DFT results

| Compound | Space group | Theory | Result |
|---|---|---|---|
| La2LuAlO6 | P21/c | DFT-HSE06 | calculated band gap 6.12 eV |
| BeMgGeTe4 | I-4 | mBEEF | formation energy -0.42 eV per atom |